NbRu5NiAl5 in I-4m2, No. 119, neutral aluminum vacancy (site 1 of 3), supercell of 24 atoms | r2SCAN+SOC | density of states within about 0.4 eV of the Fermi energy 0.619 states/eV per atom
CuGaSn2O6 in R3, No. 146 | LAK | density of states within about 0.4 eV of the Fermi energy 0.582 states/eV per atom
Mn2Rh6B in Fm-3m, No. 225, neutral boron self-interstitial, supercell of 36 atoms | HISS | density of states within about 0.4 eV of the Fermi energy 0.427 states/eV per atom | spin polarization near E_F 5.10 %
SrRu2GeAs in I4mm, No. 107, iron at the ruthenium position, 1 out of 10 | SG4 | density of states within about 0.4 eV of the Fermi energy 0.549 states/eV per atom
Ta4Nb in I4/m, No. 87 | TM | density of states within about 0.4 eV of the Fermi energy 1.339 states/eV per atom
Zr4CoGa in P4/mcc, No. 124, neutral cobalt vacancy, supercell of 24 atoms | HSE03 | density of states within about 0.4 eV of the Fermi energy 1.057 states/eV per atom
SrRhCoO6 in P312, No. 149 | r2SCAN-L | density of states within about 0.4 eV of the Fermi energy 0.513 states/eV per atom | spin polarization near E_F -41.46 % | highest spin moment of any atom 1.062 μ_B
Y2Ga2Se in R-3m, No. 166, sulfur at the selenium position, 1 out of 7 | GGA-PBEsol | density of states within about 0.4 eV of the Fermi energy 0.244 states/eV per atom
La2PdSi3 in Fmmm, No. 69, calcium at the lanthanum position (next to 4 Pd and 8 Si), 1 out of 8 | GGA-PBEsol | density of states within about 0.4 eV of the Fermi energy 0.429 states/eV per atom
Pt2AuZn7 in P3m1, No. 156, nickel at the platinum position (8-fold site), 1 out of 6 | LDA | density of states within about 0.4 eV of the Fermi energy 0.310 states/eV per atom
Sr2CuZn7 in C222, No. 21 | r²SCAN | density of states within about 0.4 eV of the Fermi energy 0.477 states/eV per atom
Co2AuAgSn4 in C2/m | r²SCAN | density of states within about 0.4 eV of the Fermi energy 0.580 states/eV per atom | modulus of rigidity (Hill average) 42.68 GPa | Young's modulus (Voigt–Reuss–Hill average) 112.7 GPa | Poisson's ratio ν_H in the Hill approximation 0.320 | polycrystalline longitudinal sound velocity 4.102 km/s | transverse acoustic velocity v_T in polycrystalline form 2.109 km/s
Ag7Al3 in P1, No. 1, neutral silver vacancy (site 5 of 7), supercell of 30 atoms | SCAN+rVV10 | density of states within about 0.4 eV of the Fermi energy 0.273 states/eV per atom
delafossite PdCoO2 in R-3m, Rh substituting for Pd, 25% Rh | GGA-PBEsol | density of states within about 0.4 eV of the Fermi energy 0.517 states/eV per atom
L12 AuCu3 in Pm-3m, No. 221, lithium at the gold position, 1 out of 8 | HSE03 | density of states within about 0.4 eV of the Fermi energy 0.230 states/eV per atom
Sc2Cu2Si3 in P21/m, neutral Si vacancy (6-fold site), 28-atom cell | HSE06 | density of states within about 0.4 eV of the Fermi energy 0.259 states/eV per atom
Ba2LiOsO6 in Fm-3m, neutral Ba vacancy, 40-atom cell | TM | density of states within about 0.4 eV of the Fermi energy 0.420 states/eV per atom
Ni6In2SnSb in P-6m2, No. 187, platinum at the nickel position (next to 2 In, 6 Ni and 3 Sb), 1 out of 24 | vdW-DF-cx | density of states within about 0.4 eV of the Fermi energy 0.622 states/eV per atom
Ta4CrMo5C4N6 in P3m1, No. 156, large pair separation | HSE06 | density of states within about 0.4 eV of the Fermi energy 0.190 states/eV per atom
Cu3AsSe4 in P-43m, No. 215, antimony at the selenium position, 1 out of 16 | optB86b-vdW | density of states within about 0.4 eV of the Fermi energy 0.479 states/eV per atom
Pd5Sn in R32 | r2SCAN+rVV10 | density of states within about 0.4 eV of the Fermi energy 0.665 states/eV per atom
W2HfTiSi2Ge6 in C2, No. 5 | mBEEF | density of states within about 0.4 eV of the Fermi energy 0.347 states/eV per atom
LaCoIrGe2 in I-4m2, No. 119, neutral germanium self-interstitial, supercell of 25 atoms | GGA-PBEsol | density of states within about 0.4 eV of the Fermi energy 0.573 states/eV per atom
Ag5Bi2O6 in P-31m, No. 162, copper at the silver position (3-fold site), 1 out of 15 | vdW-DF2 | density of states within about 0.4 eV of the Fermi energy 0.335 states/eV per atom | net spin magnetization integrated over the cell 0.002 μ_B | highest spin moment of any atom 0.001 μ_B